Task: estimate the DFT (PBEsol) result for MgLaAgIn (#216).
Answer: bulk modulus K 60 GPa

Q: What does r2SCAN meta-GGA give for CuPbAsO4 (#2) (remark: without LO-TO splitting)?
A: The highest phonon wavenumber at q = 0 (without LO–TO splitting) is 821 cm^-1.

Q: What does PET-MAD-S 1.6 (machine-learned potential) give for AgIn2AsTe2 (I-4m2)?
A: The volume is 32.0 A^3/atom.

Q: What does LC-ωPBE give for CsAlTe2 (C2/c)?
A: The calculated Eg is 7.42 eV.

Q: What does DFT-LDA give for In2CdF4 (#139)?
A: The formation energy per atom is -2.05 eV atom⁻¹.

Q: What does PET-OMat-S (machine-learned potential) give for AgCuFe2O4 (#187)?
A: The volume is 11.3 A^3/atom.

Q: What does HSE06 hybrid DFT give for In3Ge (I4/mmm) (on the lattice of In3Sn) (remark: doubtful: it relaxed to a cell whose proportions differ from the given one's by over 8%)?
A: The calculated Eg is 0.00 eV.

Task: estimate the r2SCAN+D3(BJ) result for Rb2TiF4Cl2 (#12) (remark: doubtful).
Answer: hole conductivity effective mass (directional harmonic mean) 4.893 m_0

Q: What does GW (G0W0@r2SCAN) give for InAl2P2As (#119) (-3% biaxial strain in the (110) plane)?
A: The calculated Eg is 1.93 eV.

Q: What does rVV10 give for ScGeSbS4 (#160)?
A: The bulk modulus K is 39 GPa.

Task: estimate the DFT (PBEsol) result for PdCu3 (#25).
Answer: DOS near EF (about ±0.2 eV) 0.328 states/eV per atom, mean carrier speed at the Fermi energy 6.987 10⁵ m/s, ħω_p (directional average) 6.479 eV and ρ0λ averaged over transport directions 9.121 10⁻¹⁶ Ω m²

Task: estimate the HSE06 hybrid DFT result for Hf3GeSn2 (#156).
Answer: calculated Eg 0.00 eV

Q: What does DFT (PBEsol) give for Zn2FeH6 (#225) (remark: without LO-TO splitting)?
A: The highest phonon wavenumber at q = 0 (without LO–TO splitting) is 1994 cm^-1.

Task: estimate the GFN1-xTB (tight binding) result for Ga5As4Sb (#44).
Answer: bulk modulus K 56 GPa

Q: What does r2SCAN+SOC give for PdAuAgIn (#119) (-2.4% biaxial strain in the (100) plane)?
A: The DOS near EF (about ±0.2 eV) is 0.344 states/eV per atom, the mean carrier speed at the Fermi energy is 10.37 10⁵ m/s, the E_strain is 7.265 meV/atom and the mean in-plane stress (negative in compression) is -3.156 GPa.

Task: estimate the r2SCAN+rVV10 result for AgScMnCl6 (P312) (on the lattice of KScMnCl6).
Answer: net spin moment 0.56 Bohr magnetons per atom

Q: What does MACE-MPA-0 (machine-learned potential) give for Pt2IrCu3 (P4/mmm)?
A: The elastic stiffness constant C44 is 94.91 GPa, the ν_VRH is 0.345, the longitudinal sound velocity vl (polycrystalline) is 4.155 km s⁻¹, the polycrystalline shear wave velocity is 2.021 km s⁻¹ and the Debye temperature (elastic) is 282.9 K.

Q: What does r2SCAN meta-GGA give for Na2PbCdCl6 (R3) (+1.5% uniaxial strain along [1-100])?
A: The calculated lowest direct band-gap energy E_dir is 4.202 eV.

Task: estimate the r2SCAN+D3(BJ) result for γ-InSe (-2.4% uniaxial strain along [11-20]).
Answer: E_strain 3.409 meV/atom and uniaxial stress σ (positive in tension) -1.545 GPa

Task: estimate the r2SCAN+rVV10 result for NiCoS2 (#115).
Answer: DOS near EF (about ±0.4 eV) 0.669 states/eV per atom and maximum site-projected spin moment 1.861 μ_B

Task: estimate the DFT (PBEsol) result for V5RuGe2 (P-4m2).
Answer: resistivity ρ at 300 K 59.0 μΩ cm

Task: estimate the r2SCAN meta-GGA result for MgCd2ZnO4 (#160) (+5.4% shear strain between [0001] and [11-20]).
Answer: E_strain 1.674 meV/atom and shear stress 0.717 GPa

Q: What does PET-OMat-S (machine-learned potential) give for Cu2SiS3 (Cmc21)?
A: The lattice thermal conductivity (κxx + κyy + κzz)/3 at room temperature is 3.014 W/(m K) and the mean phonon thermal conductivity κph at room temperature, excluding phonon-isotope scattering is 3.026 W/(m K).
Measurements on Cu2SiS3 (Cmc21) find a thermal conductivity of 2.3 W/(m K) (high-temperature allotrope, polycrystal, 298 K).

Q: What does DFT (PBEsol) give for SnGe2SiO8 (Cmmm) (remark: without LO-TO splitting)?
A: The highest phonon wavenumber at q = 0 (without LO–TO splitting) is 833 cm^-1.

Q: What does HSE06 hybrid DFT give for HfPtPd2 (#123)?
A: The lowest zone-centre optic mode frequency (negative when imaginary) is 101.4 cm^-1.

Q: What does rVV10 give for Pt3ZrS5Te3 (P3m1)?
A: The elastic stiffness constant C33 is 38.93 GPa, the elastic stiffness constant C44 is 20.53 GPa and the ν_VRH is 0.252.

Task: estimate the DFT (PBEsol) result for Ba2Al3Sn (#25) (on the lattice of Ba2Ga3Sn).
Answer: DOS near EF (about ±0.2 eV) 0.600 states/eV per atom, ħω_p (directional average) 2.495 eV and ρ0λ averaged over transport directions 27.75 10⁻¹⁶ Ω m²

Q: What does GW (G0W0@PBEsol) give for AlTe (#166)?
A: The calculated lowest direct band-gap energy E_dir is 2.428 eV.

Q: What does r2SCAN meta-GGA give for Hf2Pd3Ag (#99) (+1% uniaxial strain along [001])?
A: The DOS near EF (about ±0.2 eV) is 0.341 states/eV per atom, the E_strain is 1.041 meV/atom and the uniaxial stress σ (positive in tension) is 1.779 GPa.

Q: What does DFT (PBEsol) give for Li2HgSiS3Se (#8)?
A: The calculated Eg is 1.59 eV.

Task: estimate the HSE06+BSE result for CuI (#164).
Answer: n_BSE(589 nm) 2.492
As measured, CuI (marshite, F-43m) has a refractive index of 2.35 (at 589 nm).

Q: What does HSE06 hybrid DFT give for TiWRu2 (#63)?
A: The calculated Eg is 0.00 eV.